Simulation summary

## C3HB2N2 in P-3m1, #164
HSE06 results
calculated band gap: 3.08 eV

## Sr3SnSeS3 in Cm
HSE06 results
calculated minimum vertical gap between the valence and conduction bands: 1.28 eV
calculated energy gap including spin-orbit interaction: 1.20 eV

## Ba6HfSn5O18 in P-3m1
HSE06 results
calculated energy gap including spin-orbit interaction: 3.20 eV
density: 7.40 g/cm^3
energy relative to the most stable decomposition products: 0 meV per atom

## KLiSi10O21 in P2/c, #13, element: Si
r2SCAN-L results
mean ²⁹Si NMR shielding: 422 ppm
range of ²⁹Si NMR shieldings across sites: 11 ppm

## (011)-oriented V8Si3Te7 surface in Amm2, #38, slab: large
RPBE results
RPBE adsorption energy of H: -0.48 eV
RPBE adsorption energy difference E_ads(H) − E_ads(S): 0.50 eV

## MnCo in Cmmm, #65
r2SCAN results
ΔHf: -0.14 eV atom⁻¹

## MgIr3B4 in Cmcm, #63
r2SCAN results
shear modulus μ: 122 GPa
Young's modulus: 317 GPa

## scheelite-type HfSiO4 in I41/a, interstitial Ag
r2SCAN, against HSE06's band edges results
donor ionisation energy (EC − ED): 1.15 eV
acceptor charge transition level referenced to the VBM: 5.58 eV
deepest defect transition level, from the nearer of the VBM and CBM: 1.86 eV

## Pb8Cr7OsO32 in P1, #1
r2SCAN results
magnetic moment per atom: 0.00 Bohr magnetons per atom

## PtTe4 in P2/m
r2SCAN+rVV10 results
atomic volume: 28.1 Å³ per atom

## Sc7Ti22TaW3N33 in P1, #1, neutral N vacancy (V(N)), nitrogen-rich environment
r2SCAN results
formation energy E_f: 2.89 eV

## HfAuGa2 in P4/mmm, #123
r2SCAN results
atomic volume: 17.1 Å³ per atom

## CaCuBi in P63/mmc
r2SCAN+rVV10 results
shear modulus μ: 34 GPa
Young's modulus: 83 GPa

## (111)-oriented ScMnCu4 surface in F-43m, #216
learned potential, on a structure that it relaxed and DFT didn't results
carbon adsorption energy predicted by a machine-learning interatomic potential on a structure optimised by the potential rather than by DFT: 1.86 eV

## Zr5Ir3Au7 in Imm2, #44
r2SCAN results
ΔHf: -0.67 eV atom⁻¹

## Ca2MgTaO5F in Pc, (010) surface, against: SiC
HSE06, as a correction to r2SCAN results
remark: a learned potential puts a cut that couldn't be used 0.12 J/m² lower
E_vac − E_VBM (HSE06): 8.09 eV
EA (HSE06): 1.80 eV